{"formula": "orthorhombic Hf0.5Zr0.5O2 sandwiched between two TiN(111) electrodes with 5.6 extra O/nm²", "case": "Hf atom (bonded to 6 O at 2.07 to 2.48 Å and 1 C at 2.12 Å; bonded to the added C; 2.8 Å into the orthorhombic Hf0.5Zr0.5O2 from the electrode's outer plane that the polarization points towards) at C on O's site (1.4 Å outside the electrode's outer plane that the polarization points towards) in a stack", "xc": "LAK ΔSCF on r2SCAN geometries", "remark": "atoms' shifts narrowly missed their lab check; one small model of the interface; the oxide has a head-to-head domain wall; a final state screened by an electron from the metal, up to 1 eV under the poorly screened one; the oxide's binding energies are probably too high", "Hf 4f chemical shift with respect to HfF4 vapour (solid's binding energy from the Fermi level, vapour's from the vacuum level) [eV]": -8.75}